compound & symmetry & functional & theoretical E_g [eV] & expt. \\
\hline
Bi3InS6 & Ia-3 & r²SCAN+rVV10 & 1.54 & - \\
CsScSe2 & C2/c & HSE06 & 3.31 & - \\
Sr2Ga2O5 & No. 46 & HSE06 & 3.43 & - \\
FeAl10Mo9O30 & P1 & r²SCAN+U & 1.61 & - \\
rutile GeO2 & - & r2SCAN & 2.51 & band gap = 4.68 eV (rutile) \\
La2Gd4O9 & No. 12 & r2SCAN & 4.01 & - \\
Ba2Ti3O8 & No. 12 & r2SCAN & 3.09 & - \\
K6Li4Ba5Mg5H30 & No. 160 & DD-RSH-CAM with spin-orbit coupling & 3.54 & - \\